amorphous Si3N4 with 4.3 NH2 and 4.3 NH per nm², reaction [C2H3O2]* + Ru(chd)(CO)3 → [C2H3O2]Ru(chd)(CO)2* + CO (Ru(chd)(CO)3 = tricarbonyl(1,3-cyclohexadiene)ruthenium) at a full inhibitor layer of acetic acid (bound by AcOH + NH2* → C2H3O2* + NH3; 4.3 per nm²), less one molecule per cell,, 1.16 nm² cell, gas at 10 Pa
functional: transition-state theory on HSE06-D3(BJ)//r2SCAN+rVV10
remark: not checked against measurements; from a constrained structure, not a true saddle; its edge-sharing tetrahedra may be unusually reactive; one patch of a glass that a learned potential made; the slab has a lower form; with estimated vibrations
log10 of the rate constant of the reaction from the adsorbed state in s⁻¹ (250 °C): -4.9

OH-terminated amorphous SiO₂ (4.1 OH nm⁻²), reaction [CHO2]* + Ru(tmm)(CO)3 → [CHO2]Ru(tmm)(CO)2* + CO (Ru(tmm)(CO)3 = tricarbonyl(trimethylenemethane)ruthenium) at a full inhibitor layer of HCOOH (bound by HCOOH + OH* → CHO2* + H2O; 4.1 per nm²), 1.45 nm² periodic slab, gas held at 10 Pa
functional: transition-state theory on HSE06-D3(BJ)//r2SCAN+rVV10
remark: not checked against measurements; an unconfirmed saddle; one patch of a glass that a learned potential made; the slab has a lower form; with estimated vibrations
log10 of the rate constant of the reaction from the adsorbed state in s⁻¹ (250 °C): -7.1

clean ruthenium (0001) surface, reaction Ru(tmm)(CO)3 → Ru(tmm)(CO)3* (between the inhibitors; Ru(tmm)(CO)3 = tricarbonyl(trimethylenemethane)ruthenium) at a full inhibitor layer of 1,2,4-triazole (bound by triazole → C2H3N3*; 3.8 per nm²), less one molecule per cell,, 1.57 nm² periodic slab, gas held at 10 Pa
functional: transition-state theory on optB88-vdW//r2SCAN+rVV10
remark: not checked against measurements; from a constrained structure, not a true saddle; the inhibitors move aside, over an unknown barrier; the top may be a constrained point on the way into the layer; with estimated vibrations
log10 of the rate constant of the reaction from the adsorbed state in s⁻¹ (250 °C): 8.7

OH-terminated amorphous Al₂O₃ (7.2 OH nm⁻²), reaction MoCl5 → MoCl4* + Cl* at a full inhibitor layer of HCOOH (bound by HCOOH + OH* → CHO2* + H2O; 4.5 per nm²), less one molecule per cell,, 1.11 nm² periodic slab, gas held at 10 Pa
functional: transition-state theory on optB88-vdW//r2SCAN+rVV10
remark: not checked against measurements; from a constrained structure, not a true saddle; one patch of a glass that a learned potential made; the slab has a lower form; with estimated vibrations
log10 of the rate constant of the reaction from the adsorbed state in s⁻¹ (400 °C): -3.7

OH-terminated amorphous HfO₂ (6.7 OH nm⁻²), reaction [C4H9S]* + HfCl4 → Cl* + [C4H9S]HfCl3 at a full inhibitor layer of butanethiol (bound by BuSH + OH* → C4H9S* + H2O; 3.3 per nm²), less one molecule per cell,, 1.19 nm² periodic slab, gas held at 10 Pa
functional: transition-state theory on ωB97M-V//r2SCAN+rVV10
remark: not checked against measurements; from a constrained structure, not a true saddle; one patch of a glass that a learned potential made; the constraint may raise the top; with estimated vibrations
log10 of the rate constant of the reaction from the adsorbed state in s⁻¹ (250 °C): 6.8

clean molybdenum (110) surface, reaction MoCp2H2 → C10H11Mo* + H* (by C-H scission; MoCp2H2 = bis(cyclopentadienyl)dihydridomolybdenum), 1.12 nm² periodic slab, gas held at 10 Pa
functional: transition-state theory on rev-vdW-DF2//r2SCAN+rVV10
remark: this method missed its lab check on sticking probabilities; the adsorbed molecule has a nearly broken bond; with estimated vibrations
log10 of the rate constant of the reaction from the adsorbed state in s⁻¹ (250 °C): 9.7

bare TiN(100), reaction [C2H5O]* + Ru(tmm)(CO)3 → [C2H5O]Ru(tmm)(CO)2* + CO (Ru(tmm)(CO)3 = tricarbonyl(trimethylenemethane)ruthenium) at a full inhibitor layer of ethanol (bound by EtOH → C2H5O* + ½ H2; 6.7 per nm²), 1.78 nm² cell, gas at 10 Pa
functional: transition-state theory on optB88-vdW//r2SCAN+rVV10
remark: not checked against measurements; from a constrained structure, not a true saddle; its electronic state is in doubt; with estimated vibrations
log10 of the rate constant of the reaction from the adsorbed state in s⁻¹ (250 °C): -41.4

clean tungsten (110) surface, reaction Hhfac → C5HF6O2* + H* (by C-H scission; Hhfac = hexafluoroacetylacetone (enol)), 1.13 nm² periodic slab, gas held at 10 Pa
functional: transition-state theory on optB88-vdW//r2SCAN+rVV10
remark: r2SCAN+rVV10 missed its lab check on sticking probabilities; with estimated vibrations
log10 of the rate constant of the reaction from the adsorbed state in s⁻¹ (250 °C): 2.5